DFT results

HISS run on C interstitial near the nitrided SiO2–4H-SiC(11-20) interface, in 4H-SiC at 7.3 Å from interface 2, charge-dependent bonding: 1 C + 2 Si (+2), 1 C + 3 Si (-2) (remark: one site in one model; shallow levels aren't counted) finished: q(EF = E_VBM), 4H-SiC = 2 e, most stable charge state when EF lies at the CBM of 4H-SiC = -2 e
DFT-HSE06 run on substitutional Si on the C site near the Al2O3/4H-SiC(0001) interface, C-terminated (000-1) 4H-SiC/Al2O3 interface 2, site 3.2 Å from it on the 4H-SiC side, bonded to 4 Si (remark: one site in one model; shallow levels aren't counted) finished: q(EF = E_VBM), 4H-SiC = 1 e, most stable charge state when EF lies at the CBM of 4H-SiC = -2 e